Computed values

trigonal barium silicide, free carriers (electrons) by HSE06+SOC -> thermoelectric power at 300 K and a carrier density of 1e+18 cm⁻³ -1 μV K⁻¹, thermoelectric power at 300 K and a carrier density of 1e+19 cm⁻³ -1 μV K⁻¹, thermoelectric power at 300 K and a carrier density of 1e+20 cm⁻³ -2 μV K⁻¹, thermoelectric power at 300 K and a carrier density of 1e+21 cm⁻³ -5 μV K⁻¹
CdZn3Se4 in P-4m2, holes by HSE06+SOC -> thermoelectric power at 300 K and a carrier density of 1e+21 cm⁻³ 37 μV K⁻¹
BiSbS3 in Pnma, electrons by HSE06+SOC -> thermoelectric power at 300 K and a carrier density of 1e+21 cm⁻³ -8 μV K⁻¹
AsLaPd in #194, free carriers (electrons) by HSE06+SOC -> thermoelectric power at 300 K and a carrier density of 1e+18 cm⁻³ -9 μV K⁻¹
CaCu2F8 in #97, free holes by HSE06+SOC (remark: The holes are so heavy that they may hop rather than move in bands, which the calculation assumes) -> thermoelectric power at 300 K and a carrier density of 1e+21 cm⁻³ 180 μV K⁻¹
Ca2InN in #63, free carriers (electrons) by HSE06+SOC -> thermoelectric power at 300 K and a carrier density of 1e+21 cm⁻³ 1 μV K⁻¹
Ge2Sb2S5 in P-3m1, holes by HSE06+SOC -> thermoelectric power at 300 K and a carrier density of 1e+18 cm⁻³ -7 μV K⁻¹, thermoelectric power at 300 K and a carrier density of 1e+21 cm⁻³ 19 μV K⁻¹
BiGaO6Sr2 in #87, free holes by HSE06+SOC -> thermoelectric power at 300 K and a carrier density of 1e+18 cm⁻³ 732 μV K⁻¹, thermoelectric power at 300 K and a carrier density of 1e+19 cm⁻³ 535 μV K⁻¹, thermoelectric power at 300 K and a carrier density of 1e+20 cm⁻³ 343 μV K⁻¹, thermoelectric power at 300 K and a carrier density of 1e+21 cm⁻³ 170 μV K⁻¹
GePdS3 in #12, free holes by HSE06+SOC -> thermoelectric power at 300 K and a carrier density of 1e+18 cm⁻³ 528 μV K⁻¹, thermoelectric power at 300 K and a carrier density of 1e+19 cm⁻³ 331 μV K⁻¹, thermoelectric power at 300 K and a carrier density of 1e+20 cm⁻³ 144 μV K⁻¹, thermoelectric power at 300 K and a carrier density of 1e+21 cm⁻³ 53 μV K⁻¹
P2S8Zn3 in #118, free carriers (electrons) by HSE06+SOC -> thermoelectric power at 300 K and a carrier density of 1e+21 cm⁻³ -37 μV K⁻¹
BaCaO2 in #62, free carriers (electrons) by HSE06+SOC -> thermoelectric power at 300 K and a carrier density of 1e+18 cm⁻³ -455 μV K⁻¹, thermoelectric power at 300 K and a carrier density of 1e+19 cm⁻³ -261 μV K⁻¹, thermoelectric power at 300 K and a carrier density of 1e+20 cm⁻³ -97 μV K⁻¹, thermoelectric power at 300 K and a carrier density of 1e+21 cm⁻³ -30 μV K⁻¹
O8SnSr6 in #225, free holes by HSE06+SOC -> thermoelectric power at 300 K and a carrier density of 1e+18 cm⁻³ 716 μV K⁻¹, thermoelectric power at 300 K and a carrier density of 1e+19 cm⁻³ 517 μV K⁻¹, thermoelectric power at 300 K and a carrier density of 1e+20 cm⁻³ 319 μV K⁻¹, thermoelectric power at 300 K and a carrier density of 1e+21 cm⁻³ 129 μV K⁻¹